compound	symmetry	method	result	lab value
calcium titanium oxide (CaTiO₃)	R3c, #161	r2SCAN	density 3.99 g/cm³; energy above competing phases 10 meV/atom; cohesive energy 6.49 eV/atom	CaTiO3 (orthorhombic perovskite, Pnma): density 4.03 g/cm³ (from X-ray cell)
NaMgTl	P4/nmm, #129	r2SCAN	density 5.13 g/cm³; cohesive energy 1.70 eV/atom; states at Fermi level 0.561 per eV per atom	-